Fe-Rh-Pt-Ni compound Fe2Rh3Pt2Ni [#25], on the lattice of Fe2Co3Pt2Ni by r2SCAN (remark: doubtful) => N(E) within ~0.2 eV of E_F 0.912 states/eV per atom
MgInCl5 (magnesium indium chloride) [#71] by r2SCAN => formation enthalpy -1.51 eV atom⁻¹
C15H15N3O2 [P-1], at 3 GPa by r2SCAN+D3(BJ) => computed band gap 1.26 eV
MgCd2Hg2Te5 (magnesium cadmium mercury telluride) [#44], +3% biaxial strain in the (001) plane by HSE06 => computed band gap 0.87 eV
In2GaAlN4 (indium gallium aluminum nitride) [#38], -1% uniaxial strain along [100] by PET-OMat-S+D3(BJ) (machine-learned potential) => volume per atom 13.1 A^3/atom
Cd2In3MnS8 (cadmium indium manganese sulfide) [#166] by LDA => magnetic moment per atom 0.16 Bohr magnetons per atom
SrAgZn [P-62m] by PET-MAD-S 1.6 (machine-learned potential) (remark: without LO-TO splitting) => maximum zone-center phonon frequency (no LO-TO splitting) 145 1/cm
MgGeZnSe3 [#156], at 0.5 GPa by WC => volume per atom 20.7 A^3/atom